Calculated properties

[PBE+D3] o-Fe₇C₃ (No. 62): formation energy = 0.02 eV/atom
[B3LYP] L12 scandium trialuminide: lattice constant a = 4.118 Å [experimental value: a = 4.106 Å (L12)]